DFT results

When Ga-site Ag in hexagonal GaN (charge 0, spin 1, about Cs symmetry, nucleus: Ga with 4 N at 1.92 to 1.96 Å, 3.86 Å from the atom with the most spin, mean of 2 alike) is calculated with DD-PBE0 on HSE06 geometries (remark: the isotropic part lacks core polarization), the A_iso(⁶⁹Ga) is -11.1 MHz and the Ga-69 dipolar hyperfine constant A_dip (A∥ = A_iso + 2A_dip) is 1.33 MHz. When Ga-site Ir in zinc blende GaAs (charge 0, spin 1, about Cs symmetry, nucleus: Ga with 4 As at 2.45 Å, 4.05 Å from the atom with the most spin, mean of 2 alike) is calculated with DD-PBE0 on HSE06 geometries (remark: the ground state is unsure; the isotropic part lacks core polarization), the A_iso(⁶⁹Ga) is 48.5 MHz and the Ga-69 dipolar hyperfine constant A_dip (A∥ = A_iso + 2A_dip) is 3.34 MHz.